DFT results

Calculations on Pb<sub>5</sub>Ge<sub>3</sub>O<sub>8</sub> [Cm] ((010) plane strained biaxially by -3%) with rev-vdW-DF2 yield a longest Ge–neighbour distance in the first coordination sphere of 1.970 Å and a strain component in the direction normal to (010) of 1.105 %.

Calculations on PtHfGe<sub>2</sub> [Pmn2<sub>1</sub>] ((001) plane strained biaxially by +1%) with r2SCAN yield a longest Ge–neighbour distance in the first coordination sphere of 2.850 Å and a strain component in the direction normal to (001) of -1.056 %.

With PBE, we obtain for CuGe<sub>3</sub>Te<sub>4</sub> [Cmmm] ([001] axis strained uniaxially by -0.8%) a longest Ge–neighbour distance in the first coordination sphere of 3.009 Å and an average transverse strain of 0.248 %.

Calculations on ordered Ge<sub>0.25</sub>Si<sub>0.75</sub> [Imm2] ((010) plane strained biaxially by +1%) with PBEsol yield a longest Ge–neighbour distance in the first coordination sphere of 2.453 Å and a strain component in the direction normal to (010) of -0.336 %.

With PBEsol, we obtain for ordered Ge<sub>0.1</sub>Si<sub>0.9</sub> [Cm] ([010] axis strained uniaxially by +2%) a longest Ge–neighbour distance in the first coordination sphere of 2.403 Å and an average transverse strain of -0.443 %.

With r2SCAN, we obtain for Zr<sub>4</sub>GeSb<sub>7</sub> [Pm] ((001) plane strained biaxially by -0.8%) a longest Ge–neighbour distance in the first coordination sphere of 3.061 Å and a strain component in the direction normal to (001) of 0.464 %.

With r2SCAN, we obtain for Mo2SiGe3 [Pm] (at 10 GPa) a longest Ge–neighbour distance in the first coordination sphere of 3.022 Å and a ΔV/V<sub>0</sub> of -4.864 %.

Calculations on ordered Ge<sub>0.75</sub>Si<sub>0.25</sub> [Pmn2<sub>1</sub>] ([001] axis strained uniaxially by +0.75%) with PBEsol yield a longest Ge–neighbour distance in the first coordination sphere of 2.470 Å.

Calculations on ordered GeTe<sub>0.5</sub>Se<sub>0.5</sub> [Pmc2<sub>1</sub>] with rVV10 yield a longest Ge–neighbour distance in the first coordination sphere of 2.847 Å.

Calculations on Ti<sub>3</sub>NbSi<sub>2</sub>Ge<sub>2</sub> [Pm] ((001) plane strained biaxially by +3%) with PBE yield a longest Ge–neighbour distance in the first coordination sphere of 3.015 Å and a strain component in the direction normal to (001) of -2.895 %.

Calculations on ZrGe<sub>2</sub>SiO<sub>8</sub> [C2] ((001) plane strained biaxially by +1.5%) with PBEsol yield a longest Ge–neighbour distance in the first coordination sphere of 1.750 Å and a strain component in the direction normal to (001) of 0.075 %.

With PBE, we obtain for GeSiO4 [C2] (-3.6% biaxial strain in the (001) plane) a longest Ge–neighbour distance in the first coordination sphere of 1.759 Å and a strain component in the direction normal to (001) of 0.928 %.

Calculations on Ge<sub>2</sub>BiSbS<sub>5</sub> [Cm] ([001] axis strained uniaxially by -1%) with r2SCAN yield a longest Ge–neighbour distance in the first coordination sphere of 3.453 Å and an average transverse strain of 0.243 %.

With PBEsol, we obtain for orthorhombic Cu<sub>3</sub>Ge a longest Ge–neighbour distance in the first coordination sphere of 2.645 Å.

With PBEsol, we obtain for ordered PtGe<sub>0.25</sub>Si<sub>0.75</sub> [Pmn2<sub>1</sub>] ((010) plane strained biaxially by +3.6%) a longest Ge–neighbour distance in the first coordination sphere of 2.994 Å and a strain component in the direction normal to (010) of -3.479 %.

Calculations on BaGe [Cmcm] ([100] axis strained uniaxially by -2%) with PBE yield a longest Ge–neighbour distance in the first coordination sphere of 2.687 Å and an average transverse strain of 0.644 %.

Calculations on GeSi<sub>2</sub>O<sub>6</sub> [C2] ((001) plane strained biaxially by -2%) with PBE yield a longest Ge–neighbour distance in the first coordination sphere of 1.754 Å and a strain component in the direction normal to (001) of 0.747 %.

With r2SCAN, we obtain for Si<sub>6</sub>Ge<sub>3</sub>CSn<sub>2</sub> [Cm] ((001) plane strained biaxially by -0.75%) a longest Ge–neighbour distance in the first coordination sphere of 2.419 Å and a strain component in the direction normal to (001) of 0.380 %.

Calculations on ordered Ge<sub>0.125</sub>Si<sub>0.875</sub> [Cm] ((001) plane strained biaxially by +2.4%) with PBEsol yield a longest Ge–neighbour distance in the first coordination sphere of 2.445 Å and a strain component in the direction normal to (001) of -1.514 %.

Calculations on SnSi3Ge4 [Amm2] (-1.2% biaxial strain in the (001) plane) with r2SCAN yield a longest Ge–neighbour distance in the first coordination sphere of 2.568 Å and a strain component in the direction normal to (001) of 0.874 %.

With PBE, we obtain for CoPt3Ge4 [Pm] (+1.5% biaxial strain in the (001) plane) a longest Ge–neighbour distance in the first coordination sphere of 2.946 Å and a strain component in the direction normal to (001) of -1.544 %.

Calculations on ordered Sn<sub>0.75</sub>Ge<sub>0.25</sub>O [P2<sub>1</sub>] ((010) plane strained biaxially by -2%) with rev-vdW-DF2 yield a longest Ge–neighbour distance in the first coordination sphere of 1.963 Å and a strain component in the direction normal to (010) of 0.252 %.

With r2SCAN, we obtain for Sn2Ge2SeTe3 [Cm] (+1.5% uniaxial strain along [001]) a longest Ge–neighbour distance in the first coordination sphere of 3.438 Å.

Calculations on W2MoGe2Si4 [Cm] (-4.5% uniaxial strain along [010]) with PBEsol yield a longest Ge–neighbour distance in the first coordination sphere of 2.697 Å and an average transverse strain of 1.085 %.